Task: estimate the r2SCAN on HSE06 geometries result for a defect pair of a substitutional calcium impurity at the aluminum site and a substitutional calcium impurity at the aluminum site (Ca_Al–Ca_Al) in α-alumina [R-3c] (charge -1, spin 1/2, about C1 symmetry, nucleus: O with 4 Al at 1.85 to 1.97 Å, 4.96 Å from the atom with the most spin).
Answer: quadrupole coupling eQVzz/h of ¹⁷O 2.17 MHz and net spin on the atom (in its Voronoi cell) 0.020 electrons